Calculated properties

reaction Ru(tmm)(CO)3* + O* → Ru(CO)3* + CH2C(CH2)CH2O* on Ru(0001) precovered with 10.1 O per nm², 1.59 nm² cell, tmm: trimethylenemethane by rev-vdW-DF2 (remark: this method missed its lab check on clean surfaces' barriers; the barrier may be far too high, as the path may not begin at the reactant's lowest pose; the barrier may be too low, as DFT didn't follow the whole path; DFT didn't follow the whole path) → E_TS − E_IS, with the reactants adsorbed separately as the initial state 2.25 eV
conversion of surface-bound Al(CH3)3 and MoOF4 into surface-bound Al(CH3)3F and MoOF3 on Mo(110) by optB88-vdW//rev-vdW-DF2 (remark: the same calculation in rev-vdW-DF2 missed its lab check; the barrier may be too low, as DFT didn't follow the whole path) → E_TS − E_IS, with the reactants adsorbed separately as the initial state 0.28 eV